{"compound": "Ga diffusion along the coincidence interface of Cu(111) with N-terminated TiN(111)", "system": "matched at 4:3 surface cells, rotated by 30°, TiN strained by -2.4% and -2.4%", "method": "PBEsol", "remark": "the same calculation in r2SCAN missed its lab check; an idealized interface", "vacancy-mediated migration barrier of substitutional Ga on Cu sites along [-101], as an Ga–vacancy pair [eV]": 0.81, "vacancy-mediated migration barrier of substitutional Ga on Cu sites along [1-21], as an Ga–vacancy pair [eV]": 0.81}